DFT results

formula	space group	case	functional	result
BaCa3Ge2	Pmc21	-	PBEsol	Hill-averaged shear modulus GH 18.86 GPa; Hill Young's modulus EH 47.85 GPa; Poisson's ratio from the Hill-averaged bulk and shear moduli 0.269; polycrystalline longitudinal sound velocity 3.991 km/s; vt (polycrystal) 2.244 km/s
PNO	Cc	As substituting for N, 6.25% As	HSE06	calculated widest band gap in the vicinity of the Fermi level 4.631 eV; calculated HOMO-LUMO gap 4.631 eV
AlB2	-	slab cut parallel to the (11-20) plane, t ≈ 8 Å, outermost Al atoms replaced with Sc	PBEsol	average distance from each atom to its closest neighbor 1.899 Å; thickness excluding van der Waals radii 6.450 Å; distance from a substituted site to the nearest host atom in the film 2.435 Å
TiV2Mn	Immm	neutral V-on-Mn antisite, 36-atom cell	v2-sregTM	DOS near EF (about ±0.4 eV) 1.077 states/eV per atom